Calculated properties

zinc-blende GaAs [F-43m], N interstitial (N(i)), spin-polarized, total moment 1 μB at charge state 0 and 0 μB at charge state -1 | r2SCAN + one-dimensional multiphonon theory with HSE06 coupling (remark: such values missed their lab check badly, and real capture can be far faster) | direct multiphonon electron capture cross-section at room temperature, charge state 0: 1.7e-16 cm²